First-principles data

With a collision-limit estimate on CCSD(T)//PBE0-D3(BJ), we obtain for the gas-phase reaction GeMe3(OH) → GeMe2(OH) + Me (remark: not checked against measurements) an upper-bound log10 k(p→∞) at 200 °C, with k in s⁻¹ of -18.8, an upper-bound log10 k(p→∞) at 300 °C, with k in s⁻¹ of -12.3 and an upper-bound log10 k(p→∞) at 400 °C, with k in s⁻¹ of -7.7.